Computed values

DFT (PBEsol) run on Ba₃CrO₅ (space group I4/mcm), neutral vacant O site (next to 6 Ba), 36-site supercell finished: calculated gap between filled and empty levels = 0.000 eV